Computed values

compound & case & functional & remark & result \\
\hline
low-density amorphous structure of InGaZnO4 at 4.75 grams per cubic centimetre & Zn atom (neighbours O at 1.81, 1.83 and 2.15 Å; nearest metal Ga at 3.22 Å; 4.5 Å from the defect) at an O vacancy (charge +1; the missing O was bonded to 3 In and 1 Ga; nearest metals In at 2.3 Å, Ga at 2.3 Å, In at 2.4 Å, In at 2.5 Å and In at 3.6 Å) & DFT-r2SCAN & a learned potential made the glass; this form is never the stable one in HSE06 & local s spin magnetization inside the PAW sphere -0.002 electrons; p-projected spin density integrated over the atomic PAW sphere -0.002 electrons; d-projected spin population within the atomic PAW sphere 0.003 electrons \\
reaction RuCl2(CO)3(g) + CH3OH(g) → Ru(s) + HCHO(g) + 3 CO(g) + 2 HCl(g) & - & rev-vdW-DF2 & this method missed its lab check, putting depositions too far uphill & electronic reaction energy ΔEr 3.39 eV; Gibbs reaction energy at 200 °C, all gases at 1 bar each 0.37 eV; Gibbs reaction energy at 300 °C, all gases at 1 bar each -0.16 eV; Gibbs reaction energy at 400 °C, all gases at 1 bar each -0.69 eV \\